With r²SCAN, we obtain for the Ti$_\text{Hf}$–V$_\text{O}$ pair in monoclinic HfO$_2$ (P2$_1$/c) (O site in a shell of 3 Hf, mean radius 2.08 Å, charge states +2 and +1 with net moments of 0 μB and 1 μB respectively) (remark: such values missed their lab check) a relaxation energy (charge +2, from the geometry of charge +1) of 0.92 eV, a Huang Rhys factor (charge +2, from the geometry of charge +1) of 19, an effective phonon energy (charge +2, along the +2/+1 configuration coordinate) of 40 meV, a relaxation energy (charge +1, from the geometry of charge +2) of 0.91 eV, a Huang Rhys factor (charge +1, from the geometry of charge +2) of 20 and an effective phonon energy (charge +1, along the +2/+1 configuration coordinate) of 38 meV. Calculations on W$_\text{i}$ in alpha-Al$_2$O$_3$ (R$\bar{3}$c) (M$_{tot}$ = 0 μ_B at q = 0, M$_{tot}$ = 1 μ_B at q = -1) with r²SCAN (remark: a lower electronic state was found; one charge is never the lowest (negative U); from an extrapolated curve; such values missed their lab check) yield a relaxation energy (charge -1, from the geometry of charge 0) of 2.44 eV. With HSE, we obtain for Ir$_\text{Si}$ in diamond cubic Si (Fd$\bar{3}$m) (M$_{tot}$ = 0 μ_B at q = +1, M$_{tot}$ = 1 μ_B at q = 0) (remark: such values missed their lab check) a relaxation energy (charge +1, from the geometry of charge 0) of 0.15 eV, a Huang Rhys factor (charge +1, from the geometry of charge 0) of 9.4, an effective phonon energy (charge +1, along the +1/0 configuration coordinate) of 16 meV, a relaxation energy (charge 0, from the geometry of charge +1) of 0.15 eV, a Huang Rhys factor (charge 0, from the geometry of charge +1) of 9.5 and an effective phonon energy (charge 0, along the +1/0 configuration coordinate) of 16 meV. Calculations on the Ca$_\text{Al}$–H$_\text{i}$ pair in wurtzite AlN (P6$_3$mc) (total magnetic moment 0 μB for q = 0 and 1 μB for q = -1, metastable configuration at q = -1) with HSE (remark: one charge is never the lowest (negative U); from an extrapolated curve; such values missed their lab check) yield a relaxation energy (charge -1, from the geometry of charge 0) of 1.76 eV. Calculations on Se$_\text{O}$ in bixbyite In$_2$O$_3$ (M$_{tot}$ = 0 μ_B at q = +4, M$_{tot}$ = 1 μ_B at q = +3) with r²SCAN (remark: it has rearranged away from the named sites; one charge is never the lowest (negative U); such values missed their lab check) yield a relaxation energy (charge +4, from the geometry of charge +3) of 1.66 eV, a Huang Rhys factor (charge +4, from the geometry of charge +3) of 48, an effective phonon energy (charge +4, along the +4/+3 configuration coordinate) of 32 meV and an effective phonon energy (charge +3, along the +4/+3 configuration coordinate) of 22 meV. With HISS, we obtain for Sc on Si's site next to a vacancy of Si in 4H-SiC (P63mc) (on the hexagonal site of Si and the quasi-cubic site of Si, net spin 2 μB at charge -1 and 3 μB at charge -2, in a metastable form at charge -1) (remark: the same atoms are lower as another defect; may be a broken-symmetry spin state; the spin is unsure; the pair isn't bound at some charges; such values missed their lab check) a relaxation energy (charge -1, from the geometry of charge -2) of 0.25 eV, a Huang Rhys factor (charge -1, from the geometry of charge -2) of 3.5, an effective phonon energy (charge -1, along the -1/-2 configuration coordinate) of 60 meV, a relaxation energy (charge -2, from the geometry of charge -1) of 0.25 eV, a Huang Rhys factor (charge -2, from the geometry of charge -1) of 3.4 and an effective phonon energy (charge -2, along the -1/-2 configuration coordinate) of 59 meV. Calculations on interstitial H in CaF2 (Fm-3m) (net spin 0 μB at charge +1 and 1 μB at charge 0) with HSE (remark: one charge is never the lowest (negative U); from an extrapolated curve; such values missed their lab check) yield a relaxation energy (charge 0, from the geometry of charge +1) of 6.40 eV. Calculations on the S$_\text{O}$–Zr$_\text{Si}$ pair in low quartz (SiO$_2$) (total magnetic moment 0 μB for q = +2 and 1 μB for q = +1, metastable configuration at q = +2) with r²SCAN (remark: it has rearranged away from the named sites; from an extrapolated curve; such values missed their lab check) yield a relaxation energy (charge +2, from the geometry of charge +1) of 1.62 eV. With DD-r2SCAN, we obtain for the Si$_\text{Ga}$–V$_\text{Ga}$ pair in wurtzite GaN (M$_{tot}$ = 1 μ_B at q = +1, M$_{tot}$ = 2 μ_B at q = 0) (remark: the spin is unsure; may be a broken-symmetry spin state; such values missed their lab check) a relaxation energy (charge +1, from the geometry of charge 0) of 0.64 eV, a Huang Rhys factor (charge +1, from the geometry of charge 0) of 16, an effective phonon energy (charge +1, along the +1/0 configuration coordinate) of 36 meV, a relaxation energy (charge 0, from the geometry of charge +1) of 0.56 eV, a Huang Rhys factor (charge 0, from the geometry of charge +1) of 13 and an effective phonon energy (charge 0, along the +1/0 configuration coordinate) of 36 meV. With r²SCAN, we obtain for the W$_\text{In}$–V$_\text{Zn}$ pair in InGaZnO$_4$ (P2/m) (ordered-cation cell, In site, coordination number 6 (O), d$_{avg}$ = 2.19 Å, M = 1 μB (q = +2), M = 0 μB (q = +1)) (remark: one charge would lose its carrier to a band; from an extrapolated curve; such values missed their lab check) a relaxation energy (charge +2, from the geometry of charge +1) of 0.38 eV and a Huang Rhys factor (charge +2, from the geometry of charge +1) of 7.9. Calculations on the Al$_\text{Si}$–Si$_\text{N}$ pair in β-Si$_3$N$_4$ (P6$_3$/m) (N site surrounded by 3 Si atoms averaging 1.73 Å away, m$_{tot}$(q = +3) = 1 μB, m$_{tot}$(q = +2) = 0 μB, q = +2 not in its ground-state configuration) with r²SCAN (remark: one charge is never the lowest (negative U); such values missed their lab check) yield a relaxation energy (charge +3, from the geometry of charge +2) of 1.05 eV, a Huang Rhys factor (charge +3, from the geometry of charge +2) of 18, an effective phonon energy (charge +3, along the +3/+2 configuration coordinate) of 51 meV, a relaxation energy (charge +2, from the geometry of charge +3) of 1.18 eV, a Huang Rhys factor (charge +2, from the geometry of charge +3) of 23 and an effective phonon energy (charge +2, along the +3/+2 configuration coordinate) of 45 meV. With HISS, we obtain for Mg on C's site in C (Fd-3m) (net spin 3 μB at charge +1 and 2 μB at charge 0) (remark: such values missed their lab check) a relaxation energy (charge +1, from the geometry of charge 0) of 0.19 eV, a Huang Rhys factor (charge +1, from the geometry of charge 0) of 2.7, an effective phonon energy (charge +1, along the +1/0 configuration coordinate) of 72 meV, a relaxation energy (charge 0, from the geometry of charge +1) of 0.21 eV, a Huang Rhys factor (charge 0, from the geometry of charge +1) of 2.7 and an effective phonon energy (charge 0, along the +1/0 configuration coordinate) of 80 meV. Calculations on Re on In's site in zinc-blende InP (F-43m) (net spin 1 μB at charge +1 and 0 μB at charge 0) with r²SCAN (remark: such values missed their lab check) yield a relaxation energy (charge +1, from the geometry of charge 0) of 0.09 eV, a Huang Rhys factor (charge +1, from the geometry of charge 0) of 4.0, an effective phonon energy (charge +1, along the +1/0 configuration coordinate) of 17 meV, a relaxation energy (charge 0, from the geometry of charge +1) of 0.09 eV, a Huang Rhys factor (charge 0, from the geometry of charge +1) of 4.1 and an effective phonon energy (charge 0, along the +1/0 configuration coordinate) of 18 meV. With HSE, we obtain for Ti on B's site in BN (F-43m) (net spin 1 μB at charge 0 and 2 μB at charge -1) (remark: such values missed their lab check) a relaxation energy (charge 0, from the geometry of charge -1) of 0.47 eV, a Huang Rhys factor (charge 0, from the geometry of charge -1) of 3.8, an effective phonon energy (charge 0, along the 0/-1 configuration coordinate) of 110 meV, a relaxation energy (charge -1, from the geometry of charge 0) of 0.47 eV, a Huang Rhys factor (charge -1, from the geometry of charge 0) of 3.8 and an effective phonon energy (charge -1, along the 0/-1 configuration coordinate) of 110 meV. Calculations on the Zr$_\text{Ga}$–V$_\text{O}$ pair in beta-Ga$_2$O$_3$ (with the Ga site 6-coordinated by O (⟨d⟩ = 2.00 Å) and the O site 3-coordinated by Ga (⟨d⟩ = 1.87 Å), net spin moment 1 μ_B at q = +2, 0 μ_B at q = +1, q = +2 metastable) with HSE (remark: one charge is never the lowest (negative U); the pair isn't bound at some charges; such values missed their lab check) yield a relaxation energy (charge +2, from the geometry of charge +1) of 1.28 eV, a Huang Rhys factor (charge +2, from the geometry of charge +1) of 46, an effective phonon energy (charge +2, along the +2/+1 configuration coordinate) of 23 meV, a relaxation energy (charge +1, from the geometry of charge +2) of 1.46 eV, a Huang Rhys factor (charge +1, from the geometry of charge +2) of 44 and an effective phonon energy (charge +1, along the +2/+1 configuration coordinate) of 29 meV. Calculations on the Sc$_\text{Hf}$–V$_\text{O}$ pair in ordered Hf$_{0.5}$Zr$_{0.5}$O$_2$ (Pc) (O position, neighbour shell 2 Hf + 1 Zr averaging 2.11 Å, spin moment 1 μB at q = 0, 0 μB at q = -1, metastable at q = -1) with DD-r2SCAN (remark: such values missed their lab check) yield a relaxation energy (charge 0, from the geometry of charge -1) of 0.94 eV, a Huang Rhys factor (charge 0, from the geometry of charge -1) of 24, an effective phonon energy (charge 0, along the 0/-1 configuration coordinate) of 32 meV, a relaxation energy (charge -1, from the geometry of charge 0) of 0.85 eV, a Huang Rhys factor (charge -1, from the geometry of charge 0) of 22 and an effective phonon energy (charge -1, along the 0/-1 configuration coordinate) of 30 meV.